Simulation summary

C12H8AgN3O5 [P-1] was studied in r2SCAN+rVV10, where its principal component of the electric field gradient at the silver site equals 11.8 ×10²¹ V/m² and its EFG asymmetry parameter η at the Ag site equals 0.82. AgHgI2 [P-1] was studied in r2SCAN+rVV10, where its principal component of the electric field gradient at the silver site equals 1.39 ×10²¹ V/m² and its EFG asymmetry parameter η at the Ag site equals 0.88. Within DFT (r2SCAN), SnHf4C2Sb [P-6m2] is found to have a principal component of the electric field gradient at the tin site of -29.1 ×10²¹ V/m², an EFG asymmetry parameter η at the Sn site of 0.00, a principal component of the electric field gradient at the carbon site of 0.09 ×10²¹ V/m², an EFG asymmetry parameter η at the C site of 0.00, a principal component of the electric field gradient at the antimony site of -15.9 ×10²¹ V/m² and an EFG asymmetry parameter η at the Sb site of 0.00. Ba3CaP2Cl2 [Cm] was studied in r2SCAN+rVV10, where its principal component of the electric field gradient at the calcium site equals 2.74 ×10²¹ V/m², its EFG asymmetry parameter η at the Ca site equals 0.11, its magnitude of e²qQ/h at the Ca site equals 2.70 MHz and its highest nuclear quadrupole resonance frequency of calcium equals 0.579 MHz. Within DFT (r2SCAN), Sn2NiZr6H10 [P-62c] is found to have a principal component of the electric field gradient at the nickel site of -2.70 ×10²¹ V/m², an EFG asymmetry parameter η at the Ni site of 0.00, a magnitude of e²qQ/h at the Ni site of 10.6 MHz, a highest nuclear quadrupole resonance frequency of nickel of 5.29 MHz, a principal component of the electric field gradient at the tin site of 11.2 ×10²¹ V/m² and an EFG asymmetry parameter η at the Sn site of 0.00. Ru4YP2 [P4_2/mnm] was studied in DFT (r2SCAN), where its principal component of the electric field gradient at the yttrium site equals -5.51 ×10²¹ V/m², its EFG asymmetry parameter η at the Y site equals 0.83, its principal component of the electric field gradient at the ruthenium site equals -3.94 ×10²¹ V/m², its EFG asymmetry parameter η at the Ru site equals 0.29, its magnitude of e²qQ/h at the Ru site equals 43.8 MHz and its highest nuclear quadrupole resonance frequency of ruthenium equals 12.9 MHz. Bi2Ba6SbAt3 [C2/m] was studied in r2SCAN+rVV10, where its principal component of the electric field gradient at the bismuth site equals 11.1 ×10²¹ V/m², its EFG asymmetry parameter η at the Bi site equals 0.00, its magnitude of e²qQ/h at the Bi site equals 113 MHz, its highest nuclear quadrupole resonance frequency of bismuth equals 18.8 MHz, its principal component of the electric field gradient at the antimony site equals 4.77 ×10²¹ V/m² and its EFG asymmetry parameter η at the Sb site equals 0.01. chalcopyrite BeSiN2 was studied in DFT (r2SCAN), where its principal component of the electric field gradient at the nitrogen site equals -1.73 ×10²¹ V/m², its EFG asymmetry parameter η at the N site equals 0.96, its magnitude of e²qQ/h at the N site equals 0.854 MHz and its highest nuclear quadrupole resonance frequency of nitrogen equals 0.845 MHz.